DFT results

Crystal & Space group & Functional & Result & measured \\
\hline
SrSbSe2F & P4/nmm & rev-vdW-DF2 & exfoliation energy per unit area 30.8 meV Å⁻²; single-layer E$_{vac}$ − E$_{VBM}$ (E$_{vac}$ − E$_F$ for a metal) 5.08 eV; net sheet magnetisation of a free-standing layer 0 μB per nm²; theoretical minimum vertical gap of the isolated monolayer minus its band gap 0.00 eV; theoretical band gap shift of the free-standing single layer relative to the bulk 0.08 eV & - \\
LaZnSn & P63/mmc & r²SCAN & cell volume per atom 26 Å³/atom & - \\
delafossite AgO$_2$Sc & R-3m, No. 166 & r²SCANh & heat of formation -2.5 eV per atom & - \\
MgMnS2 & Pbcn & r²SCAN & cell volume per atom 18 Å³/atom & - \\
hexagonal Sc-Zn-Al compound Sc$_2$ZnAl$_3$ & P6$_3$/mmc, No. 194 & r²SCAN & mass per unit volume 3.72 g/cm^3; energy above the convex hull of competing phases 9 meV atom⁻¹; energy of cohesion 3.88 eV per atom; DOS at the Fermi level 0.66 per eV per atom & - \\
V2W & P-3m1 & r²SCAN & heat of formation -0.1 eV per atom & - \\
C15 CaNi$_2$ & Fd-3m, No. 227 & r²SCAN & mass per unit volume 5.80 g/cm^3; energy of cohesion 3.92 eV per atom; DOS at the Fermi level 0.74 per eV per atom & - \\
NaMn6Ge6 & P6/mmm & GGA-PBE & largest atom-resolved magnetic moment 2.20 Bohr magnetons; net magnetization 0.80 T; absolute value of the spin polarization at E$_F$ 30 %; E(lowest non-FM order) − E(FM) 17.5 meV per magnetic atom & - \\
cubic PbTiO3 & Pm-3m & r²SCANh & theoretical band-gap energy 2.6 eV & - \\
triclinic B$_2$CuMnO$_6$ & P-1, No. 2 & r²SCAN & heat of formation -2.0 eV per atom & - \\
hexagonal Y-Mg-Ga compound YMgGa & P-62m, No. 189 & r²SCAN & bulk modulus K 64 GPa & - \\
trigonal iron oxide (Fe$_2$O$_3$) & P3m1, No. 156 & r²SCAN+U & theoretical band-gap energy 1.3 eV & Fe2O3 (α): band gap 2.1 eV (approximate, n-type) \\
tetragonal silver iron sulfide (AgFeS$_2$) & P-4m2, No. 115 & r²SCAN+rVV10 & mass per unit volume 4.62 g/cm^3; energy of cohesion 3.96 eV per atom & AgFeS2 (chalcopyrite, I-42d): density 4.53 g/cm³ \\
monoclinic copper chromium sulfide (CuCr$_5$S$_8$) & Cm, No. 8 & r²SCAN & net spin moment 0.0 Bohr magnetons per atom & - \\
rhombohedral thallium bismuth sulfide (TlBiS$_2$) & R-3m, No. 166 & r²SCAN & net spin moment 0.0 Bohr magnetons per atom & - \\
CoCl2·2H2O & Immm & GGA-PBE & theoretical band-gap energy 0.7 eV & - \\
monoclinic mercury cadmium oxide (HgCdO$_2$) & C2/m, No. 12 & r²SCANh & heat of formation -0.8 eV per atom & - \\
TiSnO4 & P2/c & r²SCAN & net spin moment 0.0 Bohr magnetons per atom & - \\
Y2Rh3Si & R-3m & r²SCAN & mass per unit volume 8.28 g/cm^3; energy above the convex hull of competing phases 23 meV atom⁻¹; energy of cohesion 5.87 eV per atom; DOS at the Fermi level 0.49 per eV per atom & - \\
orthorhombic vanadium nickel arsenide (VNiAs) & Pnma, No. 62 & PBEsol+DMFT at 600 K with a fixed double counting, paramagnetic & band gap of the paramagnetic state from DMFT 0.0 eV; mass renormalisation factor within DMFT 1.8; γ$_{DMFT}$ per f.u. 8.9 mJ/(mol K²); largest single-axis instantaneous local moment from dynamical mean-field theory 2.16 Bohr magnetons; maximum persistent local moment μ$_{loc}$ (one Cartesian component, paramagnetic DMFT) 0.9 Bohr magnetons & - \\
rhombohedral cesium sodium vanadium fluoride (Cs$_2$NaVF$_6$) & R-3m, No. 166 & r²SCAN & net spin moment 0.0 Bohr magnetons per atom & - \\
HoSeF & Pnma & r²SCAN+rVV10 & cell volume per atom 21 Å³/atom & - \\
monoclinic As$_3$Hg$_2$I & C2/c, No. 15 & r²SCAN+rVV10 & theoretical lowest direct bandgap 1.11 eV & - \\
wurtzite BeO & - & diffusion Monte Carlo on cohesion (with LDA's fixed nodes, against r²SCAN) & ΔE$_{coh}$ (DMC − DFT) -0.18 eV per atom & - \\